Calculated properties

At the r2SCAN+rVV10 level, Al0.75Sc0.25N (wurtzite), Gd content 8.33% of cation sites (stress-free, single Al32Sc12Gd4N48 special quasirandom structure, collective polarization reversal through the hexagonal-BN-like intermediate) shows a c-axis spontaneous polarization, half the polarization change on switching of 109.8 μC/cm2, an average relative displacement of anions and cations on polarization reversal of 1.077 angstrom and a path-averaged effective charge of an anion of -3.00 e.